## silicon (Si), Au-N pair (AuSi–NSi), charge -1, spin 1/2, about Cs symmetry, nucleus: Si with 4 Si at 2.31 to 2.36 Å, 3.83 Å from the atom with the most spin, mean of 2 alike
DD-PBE0 on HSE06 geometries results
∫(ρ↑ − ρ↓) dV over the atom's Voronoi cell: 0.019 electrons